Simulation summary

Crystal & Case & Method & Remark & Result \\
\hline
amorphous In-Ga-Zn oxide (In:Ga:Zn = 2:1:1) & O atom (bonded to 2 In and 1 Ga; 3.99 Å from the defect) at an O vacancy (charge +2; the missing O was bonded to 4 In; nearest metals In at 2.1 Å, In at 2.5 Å, In at 2.6 Å, In at 2.7 Å and Zn at 3.6 Å) & LAK on r²SCAN geometries & such values missed their lab check; a learned potential made the glass & C_Q(¹⁷O) 4.37 MHz \\
underdense amorphous InGaZnO₄ of density 5.53 g/cm³ & O atom (bonded to 1 In, 1 Ga and 1 Zn; 2.74 Å from the defect) at an O vacancy (charge 0; the missing O was bonded to 1 In, 1 Ga and 2 Zn; nearest metals Ga at 1.6 Å, Zn at 1.8 Å, In at 2.2 Å, Zn at 2.6 Å and Ga at 3.5 Å) & LAK on r²SCAN geometries & such values missed their lab check; a learned potential made the glass; the sign means little, as η is near 1 & C_Q(¹⁷O) -4.06 MHz \\
amorphous InGaZnO_x (In/Ga/Zn molar ratio 4/2/3) & O atom (bonded to 2 Ga and 1 Zn; to 1 In, 2 Ga and 1 Zn without the defect; 3.84 Å from the defect) at an O vacancy (charge +2; the missing O was bonded to 2 In, 1 Ga and 1 Zn; nearest metals Zn at 2.0 Å, In at 2.3 Å, In at 2.4 Å, Ga at 2.5 Å and Ga at 2.7 Å) & LAK on r²SCAN geometries & such values missed their lab check; a learned potential made the glass; the sign means little, as η is near 1 & C_Q(¹⁷O) -3.26 MHz \\
amorphous InGaZnO_x (In/Ga/Zn molar ratio 1/1/2) & O atom (bonded to 3 In and 1 Ga; 2.74 Å from the defect) at an O vacancy holding two H (charge 0; as two H on metals; the missing O was bonded to 3 In and 1 Zn; nearest metals In at 2.1 Å, Zn at 2.3 Å, In at 2.5 Å, In at 2.6 Å and Zn at 3.4 Å) & DFT (r2SCAN) & such values missed their lab check; a learned potential made the glass; includes a lasting rearrangement of the glass & C_Q(¹⁷O) 2.42 MHz; EFG asymmetry parameter η 0.47 \\
a-InGaO (In:Ga = 1:1) & O atom (bonded to 1 In and 2 Ga; 3.28 Å from the defect) at an O vacancy (charge +2; the missing O was bonded to 2 In and 1 Ga; nearest metals In at 2.1 Å, In at 2.7 Å, Ga at 3.0 Å, Ga at 3.1 Å and Ga at 3.2 Å) & DFT (r2SCAN) & such values missed their lab check; a learned potential made the glass; includes a lasting rearrangement of the glass & C_Q(¹⁷O) 6.25 MHz; EFG asymmetry parameter η 0.30 \\
a-InGaO (In:Ga = 1:2) & O atom (bonded to 2 In and 2 Ga at 1.86 to 2.20 Å), quenched structure 1, no defects & r²SCAN with semicore states & such values missed their lab check; a learned potential made the glass & C_Q(¹⁷O) -2.69 MHz \\
amorphous InGaZnO_x (In/Ga/Zn molar ratio 2/1/2) & O atom (bonded to 1 In, 2 Ga and 1 Zn at 1.85 to 2.25 Å), quenched structure 2, no defects & DFT (r2SCAN) & such values missed their lab check; a learned potential made the glass & C_Q(¹⁷O) 3.02 MHz; EFG asymmetry parameter η 0.61 \\
a-GaZnO (Ga:Zn = 1:1) & O atom (bonded to 2 Ga and 2 Zn at 1.83 to 2.38 Å), quenched structure 2, no defects & HSE06 on r²SCAN geometries & such values missed their lab check; a learned potential made the glass & C_Q(¹⁷O) 3.75 MHz \\
amorphous InGaZnO_x (In/Ga/Zn molar ratio 1/2/1) & O atom (bonded to 1 In, 2 Ga and 1 Zn; 2.51 Å from the defect) at an O vacancy holding one H (charge -1; as H on metal; the missing O was bonded to 1 Ga and 3 Zn; nearest metals Zn at 1.7 Å, Zn at 1.8 Å, Zn at 2.3 Å, Ga at 2.8 Å and In at 3.5 Å) & HSE06 on r²SCAN geometries & such values missed their lab check; a learned potential made the glass; metals trap two of the electrons, and in HSE06 such forms are almost never as stable as charge +1; the sign means little, as η is near 1 & C_Q(¹⁷O) 2.44 MHz \\
a-InZnO (In:Zn = 1:3) & O atom (bonded to 1 In and 3 Zn at 2.02 to 2.17 Å) (the lower in coupling of 2 such), quenched structure 4, no defects & HSE06 on r²SCAN geometries & such values missed their lab check; a learned potential made the glass & C_Q(¹⁷O) -0.59 MHz \\
amorphous InGaZnO_x (In/Ga/Zn molar ratio 3/1/1) & O atom (bonded to 3 In at 2.09 to 2.10 Å), quenched structure 3, no defects & r²SCAN with semicore states & such values missed their lab check; a learned potential made the glass & C_Q(¹⁷O) 5.35 MHz \\
In₂O₃ in the amorphous state & O atom (bonded to 4 In at 2.13 to 2.50 Å) (the lower in coupling of 2 such), quenched structure 1, no defects & DFT (r2SCAN) & such values missed their lab check; a learned potential made the glass & C_Q(¹⁷O) 1.32 MHz; EFG asymmetry parameter η 0.57 \\
amorphous InGaZnO_x (In/Ga/Zn molar ratio 1/4/1) & O atom (bonded to 1 In, 1 Ga and 1 Zn at 1.84 to 2.07 Å) (the lower in coupling of 2 such), quenched structure 1, no defects & DFT (r2SCAN) & such values missed their lab check; a learned potential made the glass & C_Q(¹⁷O) 3.16 MHz; EFG asymmetry parameter η 0.70 \\
amorphous InGaZnO_x (In/Ga/Zn molar ratio 1/3/6) & O atom (bonded to 2 Ga and 2 Zn; 2.63 Å from the defect) at an O vacancy holding one H (charge +1; as H on metal; the missing O was bonded to 1 In, 1 Ga and 2 Zn; nearest metals Ga at 1.9 Å, Zn at 2.0 Å, Zn at 2.4 Å, In at 2.8 Å and Zn at 3.6 Å) & HSE06 on r²SCAN geometries & such values missed their lab check; a learned potential made the glass & C_Q(¹⁷O) -3.27 MHz \\
amorphous InGaZnO_x (In/Ga/Zn molar ratio 2/3/1) & O atom (bonded to 2 In and 1 Ga at 1.87 to 2.21 Å), quenched structure 2, no defects & LAK on r²SCAN geometries & such values missed their lab check; a learned potential made the glass & C_Q(¹⁷O) 3.70 MHz \\
a-GaZnO (Ga:Zn = 1:5) & O atom (bonded to 4 Zn; 2.86 Å from the defect) at an O vacancy holding one H (charge +1; as H on metal; the missing O was bonded to 4 Zn; nearest metals Zn at 1.7 Å, Zn at 2.1 Å, Zn at 2.7 Å, Zn at 2.7 Å and Ga at 3.2 Å) & DFT (r2SCAN) & such values missed their lab check; a learned potential made the glass & C_Q(¹⁷O) -2.45 MHz; EFG asymmetry parameter η 0.67 \\
Ga₂O₃ in the amorphous state & O atom (bonded to 3 Ga; 3.38 Å from the defect) at interstitial H (charge +1; as a hydroxyl; nearest metals Ga at 2.5 Å, Ga at 2.6 Å, Ga at 2.9 Å, Ga at 3.0 Å and Ga at 3.3 Å) & LAK on r²SCAN geometries & such values missed their lab check; a learned potential made the glass & C_Q(¹⁷O) 5.77 MHz \\
amorphous InGaZnO_x (In/Ga/Zn molar ratio 5/1/6) & O atom (bonded to 3 In and 1 Zn at 1.99 to 2.28 Å), quenched structure 1, no defects & HSE06 on r²SCAN geometries & such values missed their lab check; a learned potential made the glass & C_Q(¹⁷O) 2.62 MHz \\
a-InGaO (In:Ga = 3:1) & O atom (bonded to 2 In and 1 Ga; to 3 In and 1 Ga without the defect; 2.60 Å from the defect) at an O vacancy holding one H (charge +1; as H on metal; the missing O was bonded to 2 In and 1 Ga; nearest metals Ga at 1.8 Å, In at 2.6 Å, In at 2.6 Å, Ga at 2.9 Å and In at 3.6 Å) & DFT (r2SCAN) & such values missed their lab check; a learned potential made the glass & C_Q(¹⁷O) 4.19 MHz; EFG asymmetry parameter η 0.35 \\
amorphous InGaZnO_x (In/Ga/Zn molar ratio 1/3/2) & O atom (bonded to 1 In, 1 Ga and 2 Zn at 1.83 to 2.30 Å), quenched structure 5, no defects & r²SCAN with semicore states & such values missed their lab check; a learned potential made the glass & C_Q(¹⁷O) -3.22 MHz \\
a-InZnO (In:Zn = 2:1) & O atom (bonded to 2 In and 1 Zn at 1.91 to 2.12 Å), quenched structure 1, no defects & HSE06 on r²SCAN geometries & such values missed their lab check; a learned potential made the glass & C_Q(¹⁷O) 4.74 MHz \\
amorphous InGaZnO_x (In/Ga/Zn molar ratio 10/1/1) & O atom (bonded to 2 In and 1 Ga at 1.84 to 2.13 Å), quenched structure 1, no defects & r²SCAN with semicore states & such values missed their lab check; a learned potential made the glass & C_Q(¹⁷O) 3.30 MHz \\
amorphous InGaZnO_x (In/Ga/Zn molar ratio 5/1/3) & O atom (bonded to 2 In and 1 Zn; 3.12 Å from the defect) at interstitial H (charge +1; as a hydroxyl; nearest metals Zn at 2.4 Å, In at 2.7 Å, In at 2.9 Å, In at 2.9 Å and In at 2.9 Å) & LAK on r²SCAN geometries & such values missed their lab check; a learned potential made the glass; includes a lasting rearrangement of the glass & C_Q(¹⁷O) 4.90 MHz \\
amorphous Ga-Zn oxide (Ga:Zn = 2:1) & O atom (neighbours Ga at 1.79 Å (which has 4 O), Ga at 1.82 Å (5 O); 3.53 Å from the defect) at an O vacancy holding one H (charge -1; as H on metal; the missing O was bonded to 2 Ga and 2 Zn; nearest metals Ga at 1.1 Å, Ga at 1.7 Å, Zn at 2.5 Å, Ga at 3.2 Å and Zn at 3.4 Å) & LAK on r²SCAN geometries & such values missed their lab check; a learned potential made the glass; metals trap two of the electrons, and in HSE06 such forms are almost never as stable as charge +1; includes a lasting rearrangement of the glass & C_Q(¹⁷O) -4.32 MHz; EFG asymmetry parameter η 0.78 \\